DFT results

When an O atom (bonded to 4 In; 3.71 Å from the defect) at an O vacancy (charge +2; the missing O was bonded to 2 In and 1 Zn; nearest metals In at 2.2 Å, In at 2.4 Å, Zn at 2.6 Å, Zn at 3.7 Å and Zn at 3.7 Å) in low-density amorphous InGaZnO₄ (5.53 g/cm³) is calculated with HSE06 on r2SCAN geometries (remark: such values missed their lab check; a learned potential made the glass), the ¹⁷O quadrupole coupling constant (C_Q) is 2.72 MHz.